First-principles data

## AlN [P63mc, No. 186], Al vacancy at the perfect basal screw dislocation, Burgers vector 1/3⟨11-20⟩, line along ⟨11-20⟩, core structure: shuffle set, in the middle of a six-membered ring, one defect per 12.4 Å of line
DFT (r2SCAN) results
remark: this method missed its lab check in Si; the core shifts or is rebuilt, so it depends on the defects' spacing
binding energy to the dislocation (positive if they attract, Fermi level 0.28 eV above the valence band): 3.63 eV
binding energy to the dislocation (positive if they attract, Fermi level 4.6 eV above the valence band): 2.23 eV

## Si [Fd-3m, No. 227], positive (interstitial-type) Frank partial with an As interstitial, Burgers vector 1/3⟨111⟩, line along ⟨110⟩, fault plane (111), core structure: 5/7 ring, with every atom fourfold, one defect per 15.4 Å of line
dielectric-dependent r2SCAN hybrid on r2SCAN geometries results
remark: the same calculation in r2SCAN missed its lab check
binding energy to the dislocation (positive if they attract, Fermi level at mid-gap, charge +1 at the core and 0 in the bulk): 2.80 eV

## GaN [P63mc, No. 186], Cr_Ga at the perfect basal screw dislocation, Burgers vector 1/3⟨11-20⟩, line along ⟨11-20⟩, core structure: shuffle set, in the middle of a six-membered ring, one defect per 12.7 Å of line
HSE06 on r2SCAN geometries results
remark: the same calculation in r2SCAN missed its lab check in Si
binding energy to the dislocation (positive if they attract, Fermi level at mid-gap, charge 0 at the core and +1 in the bulk): 0.66 eV
binding energy to the dislocation (positive if they attract, charge +1): 0.31 eV
binding energy to the dislocation (positive if they attract, charge 0): 1.07 eV

## Ge [Fd-3m], Al on Ge's site at the Lomer edge dislocation, Burgers vector 1/2⟨110⟩, line along ⟨110⟩, glide plane (001), core structure: 5/7 ring, one defect per 16.1 Å of line
DFT (r2SCAN) results
remark: this method missed its lab check in Si; the clean dislocation would itself be charged; the crystal between the cell's cores is strongly sheared
binding energy to the dislocation (positive if they attract, charge -1): 0.59 eV

## GaAs [F-43m, No. 216], Cu_Ga at the As core of the vacancy-type Frank partial, b = 1/3⟨111⟩, line direction ⟨110⟩, stacking fault on (111), lowest-energy core structure found, one defect per 16.0 Å of dislocation line
HSE06 on r2SCAN geometries results
remark: the same calculation in r2SCAN missed its lab check in Si
binding energy to the dislocation (positive if they attract, Fermi level 0.26 eV above the valence band): 1.70 eV
binding energy to the dislocation (positive if they attract, Fermi level 1.22 eV above the valence band): 0.72 eV

## SiC [F-43m], interstitial H at the C core of the 90° Shockley partial, Burgers vector 1/6⟨112⟩, line along ⟨110⟩, glide plane (111), core structure: glide set, with the double-period reconstruction, one defect per 12.3 Å of line
dielectric-dependent r2SCAN hybrid on r2SCAN geometries results
remark: the same calculation in r2SCAN missed its lab check in Si
binding energy to the dislocation (positive if they attract, Fermi level at mid-gap, charge 0 at the core and +1 in the bulk): 1.62 eV

## C [Fd-3m, No. 227], Sn_C at a Lomer edge dislocation, Burgers vector 1/2⟨110⟩, line along ⟨110⟩, glide plane (001), core structure: 5/7 ring, one defect per 10.1 Å of line
HSE06 on r2SCAN geometries results
remark: the same calculation in r2SCAN missed its lab check in Si; the crystal between the cell's cores is strongly sheared
binding energy to the dislocation (positive if they attract, charge 0): 8.79 eV

## InP [F-43m], C on P's site at the In core of the 90° Shockley partial, Burgers vector 1/6⟨112⟩, line along ⟨110⟩, glide plane (111), core structure: glide set, with the double-period reconstruction, one defect per 16.7 Å of line
HSE06 on r2SCAN geometries results
remark: the same calculation in r2SCAN missed its lab check in Si; includes the potential of a charged line, which depends on the cell
binding energy to the dislocation (positive if they attract, Fermi level 0.82 eV above the valence band): 0.66 eV
binding energy to the dislocation (positive if they attract, Fermi level 1.35 eV above the valence band): -0.15 eV

## ZnS [F-43m], S on Zn's site at the Zn core of the 30° Shockley partial, Burgers vector 1/6⟨112⟩, line along ⟨110⟩, glide plane (111), core structure: glide set, unreconstructed, one defect per 15.2 Å of line
DFT (r2SCAN) results
remark: this method missed its lab check in Si
binding energy to the dislocation (positive if they attract, charge 0): 1.56 eV